Computed values

rev-vdW-DF2 predicts that the band of the O-C stretch of CH3 bonded to O (mixed with the Hf-O stretch of O bonded to C and Hf; the highest in wavenumber of 3 such; one mode per cell) at the reacting site before the step O-Hf(OMe)3* → O-HfH(OMe)2* + H2C=O (earlier: Hf(OMe)4 monomer binds at O-H and loses OMe as MeOH) on α-cristobalite SiO2(101) with 4.9 single silanols per nm² (1.6 nm² cell) has a d_avg of the bonds involved in the stretching mode of 1.405 Å. PBEsol gives diffusion of the O self-interstitial along the Σ13 (510)[001] symmetric tilt grain boundary in rock-salt MgO (q = 0) (remark: the same calculation in r2SCAN missed its lab check) an energy barrier to migration along [1-50] of 2.50 eV. HSE06//r2SCAN+rVV10 gives the removal of one surface atom as CO2(g) on 4H-SiC(000-1) surface with every top C atom bearing one H, once 12.2 O/nm² have been adsorbed (0.98 nm² surface cell) (remark: not checked against measurements; a rebuilt layer, which a real surface needn't reach; an upper bound; on the hexagonally stacked one of this polytype's two terraces) a removal energy at the easiest site found, with any ligands taken from the surface of 8.74 eV. G0W0@ωB97X-D3(BJ)//ωB97X-D3(BJ) gives gaseous AlMe(O2CH) (name: (formato)(methyl)aluminium) (remark: not checked against measurements) a binding energy of the occupied level numbered 13 from the HOMO, degenerate sets counted once of 31.4 eV and a binding energy of the occupied level numbered 14 from the HOMO, degenerate sets counted once of 34.7 eV. B3LYP-D4/C-PCM predicts that the aqueous cleavage of the Ge-Si bond of Ge(OH)-Si at a corner of a ten-atom cage cut from silicon and capped with H, as on a (111) face, with Si elsewhere (a cluster model of SiGe) by HF2⁻ (1 M etchant, +3 explicit H2O, direct reaction, no adduct formed) (remark: this method missed its lab check; a lower path may exist; ωB97M-V's barriers for Ge and SiGe are far above those from measured etch rates) has a ΔG(lower → upper point) at T = 25 °C using the barrier-determining pair from ωB97M-V of 149.3 kJ/mol. r2SCAN on r2SCAN+rVV10 geometries gives a C atom (bonded to H and 2 C) of intact adsorbed acetylacetone (enol) on (2×2) adatom and rest-atom reconstruction of bare Si(111) (coverage = 0.65/nm2) (remark: the real surface's full reconstruction is left out; at best metastable, as a reacted form is lower) a C Bader charge (ground state) of 0.06 e, a Bader charge on C in the core-hole state, including the charge of the hole of -1.24 e and an adsorbate's uptake of Bader electrons in response to core ionisation (overstates the charge transfer) of 0.31. r2SCAN + harmonic transition-state theory gives Ar diffusing interstitially in Ti [P63/mmc, no. 194] (maximum over directions in the (001) plane, p(Ar) = 1 bar, assuming infinite dilution and no compound formation) (remark: not checked against measurements) a log₁₀ of the permeability Φ (atoms m⁻¹ s⁻¹) at 100 °C of -79.5, a log₁₀ of the permeability Φ (atoms m⁻¹ s⁻¹) at 400 °C of -36.9 and a log₁₀ of the permeability Φ (atoms m⁻¹ s⁻¹) at 800 °C of -17.0. rev-vdW-DF2 predicts that SiH3CH3 on TaSi2(10-12) with Si termination and an Br precoverage of 7.9 per nm² (surface cell area 1.53 nm²) (remark: the layer has a lower arrangement that the search missed; may include a further rebuilding of the surface; a rough estimate, and no saddle; the path's top lies elsewhere) has an energy required to push the molecule through the adsorbed layer, relative to the gas of 1.05 eV. RPBE//rev-vdW-DF2 predicts that the reaction Ru(chd)(CO)3* → Ru(CO)3* + chd* on Ru(10-15) precovered with 11.8 H per nm² (1.69 nm² cell, chd: 1,3-cyclohexadiene) (remark: DFT didn't follow the whole path) has an ETS − E(gas-phase reactant) of 1.65 eV. TASK on r2SCAN geometries gives AlP (F-43m) at a substitutional Be doping level of 7.6×10²⁰ cm⁻³ (Al-site dopant fraction x = 3.12%) (neutral dopants in a periodic supercell, undoped r2SCAN lattice parameters, without SOC) (remark: not checked against measurements) a free-hole density normalized to the dopant density (p/N_dop) of 1. ωB97M-V/C-PCM//B3LYP-D4 predicts that the NH3-assisted aqueous-phase reaction GeH(GeH3)2-GeH3 + H2O (Ge–Ge cleavage, Ge cluster model) (1 M etchant, +3 explicit H2O, direct reaction, no adduct formed) (remark: this method missed its lab check; ωB97M-V's barriers for Ge and SiGe are far above those from measured etch rates) has a maximum Gibbs energy rise from the reactants or any minimum to a later transition state at 25 °C of 150.0 kJ/mol and a log₁₀(k_TST/s⁻¹) per bond (25 °C, [etchant] = 1 M) of -13.5. scalar-relativistic Hartree-Fock gives an isolated system of one neutral lutetium atom and one neutral lead atom (lowest electronic state found, head-on collision, vs. center-of-mass energy) (remark: not checked against measurements; lacks spin-orbit coupling, which matters here) a turning-point distance for a collision energy of 1 eV of 2.343 Å, a turning-point distance for a collision energy of 3 eV of 2.198 Å, a turning-point distance for a collision energy of 10 eV of 1.910 Å, a turning-point distance for a collision energy of 30 eV of 1.609 Å and a turning-point distance for a collision energy of 100 eV of 1.291 Å. PBE0-D3(BJ)/SMD//B3LYP-D4 gives the aqueous Y(OH)F(H2O)-OY(OH)2(H2O) + F⁻ reaction (Y–O cleavage, Y2O3 cluster model) (3 added explicit waters, c(etchant) = 1 mol/L, via initial addition of the new group to the metal) (remark: this method missed its lab check; the change with temperature is unreliable; rough, as its top isn't a saddle; the metal has fewer neighbors than in many solids, so may react far more easily than its film; the metal may hold too few waters; ωB97M-V's barriers on metals are below measured ones; forms with a further bridge, which can be much lower, were left out) a log₁₀(k_TST/s⁻¹) per bond (80 °C, [etchant] = 1 M) of 8.2. ωB97M-V//r2SCAN+rVV10 predicts that the reaction In(CH3)3(g) → In(CH3)2* + CH3* (dissociative adsorption) at two atoms of one trimer (bare As and bare As) on clean (2×2)-reconstructed InAs(111)B surface (1.92 nm² surface cell) (remark: not checked against measurements; other bonds change too) has a reaction energy from separated reactants to product of -0.47 eV. RPBE on r2SCAN+rVV10 geometries predicts that the RuO2/o-Hf0.5Zr0.5O2/RuO2 stack in short circuit ((001)-oriented Pca2_1 film, O-terminated (100) electrodes) (8 cation planes thick, ordered alloy, rutile RuO2 strained to fit the film, abrupt single-domain model, polarization counted from cubic fluorite, with 1/2 O removed and 1/2 F added for each outermost cation at its top interface, polarized away from the top interface) (remark: not checked against measurements; sensitive to spin; sensitive to spin in the reference capacitor; the reference film became distorted at an interface) has a shift in the top-electrode electron injection barrier, referenced to the stoichiometric interface of -0.52 eV. r2SCAN predicts that extra O atom at an interstitial site near the amorphous ZrO2/amorphous Al2O3 interface (site in a-ZrO2 at 5.3 Å from interface no. 1, coordinated by 3 Zr in the +2 state and by 3 Zr in the -2 state) (remark: one site in one model; a metastable level in HSE06; the glass itself may hold the carrier; the defect moves or rebonds away from this site; not converged with the cell's size; its depth differs with its charge; the same calculation in HSE06 missed its lab check) has a (+2/+1) charge transition level above the VBM of amorphous ZrO2 of 0.24 eV. r2SCAN predicts that Ca on Ga's site next to interstitial H in β-Ga2O3 [C2/m] (charge 0, on the Ga site with 6 O at 1.94 to 2.07 Å) has a Q_O (Bader, single atom at r = 3.8 Å from the defect centre) of -1.32 e. HSE06 predicts that Nb on Hf's site next to interstitial H in monoclinic HfO2 [P21/c] (charge +1, spin 1/2, about C1 symmetry, nucleus: Hf with 7 O at 2.04 to 2.24 Å, 3.52 Å from the atom with the most spin) (remark: hardly checked against measurements for such a metal; the isotropic part lacks core polarization) has an A_iso(¹⁷⁷Hf) of 12.0 MHz and a ¹⁷⁷Hf anisotropic hyperfine parameter b (A∥ = a + 2b) of 0.50 MHz. r2SCAN gives ZnSe (F-43m) with Cl on 3.12% of the Se sites (6.9×10²⁰ cm⁻³) (periodic array of neutral dopants, at the undoped r2SCAN lattice, site symmetry -43m) (remark: not checked against measurements) an average Cl nearest-neighbor distance of 2.601 Å, a Cl off-center displacement of 0.00 Å and an average nearest-neighbor distance of the replaced atom in the undoped crystal of 2.454 Å. r2SCAN+rVV10 predicts that orthorhombic antipolar HfO2 (space group No. 61, Pbca) containing calcium on 3.12% and molybdenum on 3.12% of its cation sites (fully relaxed, single Hf30CaMoO64 SQS) has an effective coordination number (ECN) of O of 3.4 and a mean interatomic distance from O to its bonded neighbors of 2.124 Å. HSE06 on r2SCAN geometries predicts that an O atom (bonded to 3 In and 1 Ga; 2.72 Å from the defect) at interstitial H (charge -1; as H on metal; nearest metals Ga at 1.6 Å, In at 2.1 Å, Ga at 3.0 Å, Ga at 3.1 Å and Ga at 3.4 Å) in amorphous In-Ga oxide (In:Ga = 2:1) (remark: such values missed their lab check; a learned potential made the glass; usually not the lowest form at this charge; the sign means little, as η is near 1) has a ¹⁷O C_Q of 1.96 MHz. r2SCAN on HSE06 geometries gives Ga on the Al site complexed with Ga on the Al site in α-Al2O3 (spin-1/2 center with charge +1 and roughly C1 symmetry) a total spin population on the Al atoms of -0.02 electrons, a total spin population on the Ga atoms of 0.00 electrons and a total spin population on the O atoms of 1.02 electrons. r2SCAN+rVV10 gives a free-standing (100) slab of antipolar orthorhombic (Pbca) ZrO2 with 6 cation layers (both surfaces with 1 × (2 Cl in place of one O) per 27 Å² cell each, indexed to a 10.1 Å × 5.3 Å × 5.1 Å cell) (remark: not checked against measurements; the bare film is only metastable) a surface reaction energy for HCl on the bare film, per O swapped for 2 Cl with H2O eliminated (negative if downhill) of -1.701 eV and an ionization potential change ΔI compared with the bare slab (bulk valence band top to vacuum level, both faces averaged) of 1.26 eV. ωB97M-V//ωB97X-D3(BJ) gives the gas-phase protolysis Ti(OH)3I + H2O → Ti(OH)4 + HI (remark: this method missed its lab check on activation energies; the saddle lies below the separated products) an enthalpy barrier at 298 K with respect to the free reactants on the singlet potential energy surface of 10.1 kJ/mol.